Computed values

molybdenum nitride (MoN) (Pnma, No. 62), oxygen trapped by the nitrogen vacancy, O with 6 Mo and 3 N neighbors, incl. vacancy formation, μ_O from H2O with H2 released, μ_N from pure N / PBEsol on rescaled r²SCAN geometries (remark: not checked against measurements; the defect's cell may have distorted, which slightly raises its energy) / solution energy (without zero-point energy) 2.04 eV / solution energy (with zero-point energy from r2SCAN) 1.81 eV
Ni-Al compound Ni2Al3 (P-3m1, No. 164), La_{Al}, lowest-energy inequivalent site, rich limits bounded by the elemental phases or spontaneous vacancy formation, competing compounds not considered / PBEsol on r²SCAN geometries (remark: not checked against measurements) / solution energy (Ni-rich, La from bulk La) 1.41 eV / solution energy (Al-rich, La from bulk La) 2.45 eV
AuAl2 (Fm-3m), Cu on Au's site / RPBE on r²SCAN geometries (remark: not checked against measurements) / solution energy (against bulk Cu and bulk Au) 0.80 eV
Pt-Al compound PtAl2 (Fm-3m, No. 225), In_{Pt} / RPBE on r²SCAN geometries (remark: not checked against measurements) / solution energy (against bulk In and bulk Pt) 3.20 eV
tantalum carbide (Ta2C) (P-3m1, No. 164), Nb_{Ta}, chemical potentials bounded by the elemental phases or spontaneous vacancy formation, competing compounds not considered / PBEsol on r²SCAN geometries (remark: not checked against measurements) / solution energy (Ta-rich, Nb from bulk Nb) 0.17 eV / solution energy (C-rich, Nb from bulk Nb) -0.83 eV
tantalum aluminum carbide (Ta2AlC) (P63/mmc, No. 194), La_{Al} / PBEsol on r²SCAN geometries (remark: not checked against measurements) / solution energy (against bulk La and bulk Al) 3.23 eV
TiAl (P4/mmm), Br trapped at a vacancy of Al, Br next to 8 Ti and 4 Al, including the vacancy's formation, Br taken from HBr with release of H2, removed Al referred to the pure element / RPBE on rescaled r²SCAN geometries (remark: not checked against measurements; run without spin, though r2SCAN would give the crystal moments) / solution energy (without zero-point energy) 2.92 eV / solution energy (with zero-point energy from r2SCAN) 2.91 eV
cobalt silicide (CoSi2) (Fm-3m, No. 225), Sc_{Si}, chemical potentials bounded by the elemental phases or spontaneous vacancy formation, competing compounds not considered / PBEsol on r²SCAN geometries (remark: not checked against measurements) / solution energy (Co-rich, Sc from bulk Sc) -0.16 eV / solution energy (Si-rich, Sc from bulk Sc) 0.71 eV
TaN (P-6m2), Rh on N's site / optB86b-vdW on r²SCAN geometries (remark: not checked against measurements) / solution energy (against bulk Rh and N2) 9.48 eV
RuSi (Pm-3m), Ga on Si's site, rich limits set by the pure elements or spontaneous vacancies, ignoring other compounds / optB86b-vdW on r²SCAN geometries (remark: not checked against measurements; may not be converged with the cell's size) / solution energy (Ru-rich, Ga from bulk Ga) -0.39 eV / solution energy (Si-rich, Ga from bulk Ga) 0.21 eV
titanium interstitial in amorphous TiB2, atom relaxed after insertion at the largest voids, unweighted mean over sites / PBEsol on r²SCAN geometries (remark: not checked against measurements; a learned potential made the glass; the glass settled further at some sites) / solution energy (against bulk Ti) -1.78 eV
niobium boride (NbB2) (P6/mmm, No. 191), Ta_{i} / RPBE on r²SCAN geometries (remark: not checked against measurements) / solution energy (against bulk Ta) 10.89 eV